Compound; Symmetry; Method; Remark; Enthalpy of formation [eV/atom]
Hg4Mg2SeTe5; Cm; r²SCAN; -; -0.50
VMn2Sn; P4/mmm, tetragonal; TM; doubtful; -0.11
BiTaO4; Pnna; GGA-PBEsol; -; -2.31
Ca8Co; Fm-3m, cubic; DFT-LDA; doubtful: it includes the strain energy of another functional's geometry; 0.06
PbGe2SeTe2; I4/mmm, tetragonal; DFT-LDA; -; -0.19
Ga3S4; C2/m, monoclinic; HSE; doubtful: it includes the strain energy of another functional's geometry; -0.54
C10Br8N2; P21/c, monoclinic; r2SCAN+D3(BJ); -; 0.33
CoPdTi2; Pm, monoclinic; MACE-MPA-0 (machine-learned potential); doubtful; -0.40